Calculations on the sodium copper arsenide Na5CuAs2 (#166) with GGA-PBEsol yield a calculated lowest direct band-gap energy E_dir of 0.571 eV.

Calculations on ordered In0.6Ga0.4As (#119) with MACE-MPA-0 (machine-learned potential) yield a formation enthalpy of -0.3 eV atom⁻¹.

With r²SCAN, we obtain for the magnesium cadmium hafnium nitride MgCd3Hf4N8 (#5) (using the MgZn3Hf4N8 cell parameters) (remark: doubtful) a hole eff. mass (directional harmonic avg.) of 1.441 m₀.

Calculations on Sc2MnNi (P4/mmm) with BEEF-vdW yield a total magnetic moment per atom of 0.5 μB/atom.

Calculations on intermetallic Hf3Fe (#62) with r²SCAN yield a calculated E_g of 0.0 eV.

Calculations on Cu4ZnHgGe2S2Se6 (#8) (ε_biax = +3% in the (001) plane, all other strains zero) with SevenNet-l3i5+D3(BJ) (machine-learned potential) yield a strain energy per atom of 16.75 meV/atom and a mean biaxial stress (tension positive) of 3.905 GPa.

With HSE, we obtain for GeAs4STe6 (#164) (ε_biax = +1.5% in the (0001) plane, all other strains zero) a calculated E_g of 0.4 eV.

Calculations on P4SO6 (#14) (at 2 gigapascals) with PBEsol+D3(BJ) yield a calculated E_g of 2.8 eV.

With MS0, we obtain for aluminium monoselenide (AlSe) (#139) a formation enthalpy of -0.6 eV atom⁻¹.

Calculations on silicon monoselenide (SiSe) (#225) with RPA@r2SCAN yield a formation enthalpy of 0.1 eV atom⁻¹.

With HSE, we obtain for Sr10N4SeS3 (#1) (under biaxial strain of -1% in the (010) plane) a calculated E_g of 1.6 eV.

Calculations on the iridium cobalt nickel silicide IrCo2NiSi4 (#47) with PBEsol+SOC yield a calculated E_g of 0.0 eV.